Calculated properties

compound	space group	case	method	remark	(+1/0) level relative to the valence band maximum [eV]	(+1/0) level's depth below the conduction band minimum [eV]	(0/-2) level relative to the valence band maximum [eV]	(0/-2) level's depth below the conduction band minimum [eV]
K2AgAs3Se6	P21/c	Ag on As's site, site 4e at 0.28 0.09 0.66	HSE06 hybrid DFT	further charges may be stable	0.04	2.10	1.08	1.06